compound & symmetry & case & functional & remark & specific surface energy [J/m2] \\
\hline
VRuLi$_{2}$O$_{6}$ (0 1 0) surface & Pc & - & r2SCAN meta-GGA & - & 1.0 \\
Ti$_{7}$Cs$_{6}$Te$_{14}$ (0001) surface & R$\bar{3}$ & - & r2SCAN meta-GGA & - & 0.3 \\
YEuCsF$_{7}$ (1 0 $\bar{1}$) surface & Cm & - & r2SCAN+rVV10 & - & 0.5 \\
Cu$_{3}$AsTe$_{4}$ (1 0 0) surface & P$\bar{4}$3m & - & r2SCAN+rVV10 & - & 0.5 \\
Pa$_{2}$BiS$_{6}$ (1 0 0) surface & C2/m & - & r2SCAN+rVV10 & - & 0.2 \\
BiTlKF$_{6}$ (3 1 $\bar{1}$) surface & Pc & - & r2SCAN meta-GGA & - & 0.3 \\
TcMnOs6 & P-6m2 & (20-21) surface & r2SCAN meta-GGA & - & 3.4 \\
Ti$_{3}$AlYCa$_{3}$O$_{12}$ (0 1 0) surface & Pc & - & r2SCAN meta-GGA & - & 1.3 \\
PBrCl$_{4}$ (2 0 1) surface & P4/nmm & - & r2SCAN+rVV10 & - & 0.2 \\
AlMnFe$_{2}$ (1 1 0) surface & I4/mmm & - & r2SCAN meta-GGA & - & 2.1 \\
HgLiNaGe (1 0 0) surface & Pnma & - & r2SCAN meta-GGA & - & 0.3 \\
Mo$_{6}$V$_{3}$Mg$_{2}$N$_{12}$ (2$\bar{1}$$\bar{1}$2) surface & P$\bar{3}$1m & - & DFT (PBEsol) & - & 2.1 \\
Ni2TcB2 (112) & C2/m, monoclinic & spin polarization neglected & r2SCAN meta-GGA & - & 2.2 \\
CeHSe & I41md & (110) surface & r2SCAN meta-GGA & - & 0.9 \\
TaAg$_{4}$Sb$_{3}$O$_{12}$ (01$\bar{1}$5) surface & R3m & - & r2SCAN meta-GGA & may be polar & 1.2 \\
YMnAsTe & Pmmn & (001) surface & r2SCAN+rVV10 & - & 0.5 \\
LiCoCr4S8 & F-43m & (100) surface & r2SCAN meta-GGA & - & 0.6 \\
MoLaN$_{3}$ (1 1 2) surface & Pna2$_{1}$ & - & r2SCAN meta-GGA & may be polar & 1.4 \\
V2Cr2GaAl & P3m1 & (11-22) surface & r2SCAN meta-GGA & - & 2.2 \\
Zn$_{2}$V$_{3}$N (1 1 1) surface & P4$_{1}$32 & - & r2SCAN meta-GGA & - & 2.6 \\
Al$_{2}$CO (0 1 1) surface & Pna2$_{1}$ & - & r2SCAN meta-GGA & may be polar & 2.0 \\
NiNbSi (0 2 3) surface & Cmcm & - & r2SCAN meta-GGA & - & 2.6 \\
NiAlBO4 & Pnma & (112) surface & r2SCAN meta-GGA & - & 1.6 \\
PbHg2F6 & Immm & (110) surface & r2SCAN meta-GGA & - & 0.3 \\